With PBEsol ΔSCF on r2SCAN+rVV10 geometries, we obtain for a surface Zn atom (bonded to 4 O; 1.3 Å below the adsorbate-free surface's top heavy atom) beside the adsorbed product of the step OH* + H2O2 → OOH* + H2O on hydroxylated (0001) surface of wurtzite ZnO with 5.6 bridging OH groups per nm² (0.92 nm⁻² coverage) (remark: the slab has an unscreened polarization field; the slab's own field lowers the top's lines by roughly 0.2 eV against the substrate's; its calibration, in a metal, may not carry over; the product may have lower forms) a Zn 2p3/2 core-level binding energy (CLBE, from the surface's pre-adsorption vacuum level, aligned to one measured peak) of 1024.69 eV.